First-principles data

GGA-PBE run on C3 Ge3 Si4 (No. 44) finished: V/N = 15 Å3/atom
PET-OMAD-S (machine-learned potential) run on Li3Ag3Sn2 (Pmm2), +1% biaxial strain in the (001) plane finished: elastic strain energy = 1.454 meV per atom, mean in-plane stress (negative in compression) = 1.195 GPa